DFT results

Crystal, Symmetry, Case, Method, Remark, Result
silica, "Ama2, no. 40", under 8 GPa pressure, PBEsol, doubtful, harmonic average of the effective mass of holes over crystal directions 4.064 m₀
Sr2MgS3, "P-3m1, no. 164", -, MS2, -, harmonic average of the effective mass of holes over crystal directions 0.571 m₀
PbHfN2, "P4/nmm, no. 129", using the BaHfN2 cell parameters, r²SCAN, -, harmonic average of the effective mass of holes over crystal directions 0.349 m₀
ordered In0.25Al0.75As0.5P0.5, "P3m1, no. 156", uniaxial [11-20] strain of -1%, r²SCAN, -, harmonic average of the effective mass of holes over crystal directions 0.356 m₀; ΔE vs. the undeformed cell 0.846 meV atom⁻¹; uniaxial tensile stress (negative in compression) -1.177 GPa
Ag3TlGa2S6, "I-4, no. 82", -, LDA, doubtful: the gap is so narrow that the bands may be inverted, harmonic average of the effective mass of holes over crystal directions 0.132 m₀
K2LiGaF6, "Fm-3m, no. 225", under 2.5 GPa pressure, r²SCAN, doubtful, harmonic average of the effective mass of holes over crystal directions 2.539 m₀
Ba2Mg2Sb2O, "I4/mmm, no. 139", -, r²SCAN, -, harmonic average of the effective mass of holes over crystal directions 0.283 m₀
Pb4SnSe2Te3, "Imm2, no. 44", (010)-plane biaxial strain: +4.5%, LAK, -, harmonic average of the effective mass of holes over crystal directions 0.260 m₀; ΔE vs. the undeformed cell 22.37 meV atom⁻¹; mean in-plane normal stress in the tension-positive convention 1.895 GPa
Rb2GeBr2I2, "I4/mmm, no. 139", (001)-plane biaxial strain: -1%, PBEsol, -, harmonic average of the effective mass of holes over crystal directions 0.126 m₀; ΔE vs. the undeformed cell 1.217 meV atom⁻¹; mean in-plane normal stress in the tension-positive convention -0.500 GPa
KAlSiO4, "I-4, no. 82", (001)-plane biaxial strain: -0.5%, PBEsol, -, harmonic average of the effective mass of holes over crystal directions 2.529 m₀; median optical transition energy E_med 12.36 eV; ΔE vs. the undeformed cell 0.315 meV atom⁻¹; mean in-plane normal stress in the tension-positive convention -0.475 GPa
CClAs, I4mm, at 1.5 GPa, r2SCAN+D3(BJ), doubtful, harmonic average of the effective mass of holes over crystal directions 0.980 m₀
magnesium metagermanate ilmenite, -, "-1.5% [1-100] uniaxial strain, lateral dimensions fixed", mBJ, doubtful, harmonic average of the effective mass of holes over crystal directions 1.883 m₀
silver cyanide, "R3m, no. 160", (11-20)-plane biaxial strain: -0.5%, mTASK, -, harmonic average of the effective mass of holes over crystal directions 1.859 m₀
CsSrCO3F, "P-6m2, no. 187", (11-20)-plane biaxial strain: -2%, PBEsol, doubtful, harmonic average of the effective mass of holes over crystal directions 2.002 m₀
Ca3SnF2, "Cmcm, no. 63", under 2 GPa pressure, r²SCAN, doubtful, harmonic average of the effective mass of holes over crystal directions 0.585 m₀
RbPtO6I, "P-31c, no. 163", -, OFR2, doubtful, harmonic average of the effective mass of holes over crystal directions 5.437 m₀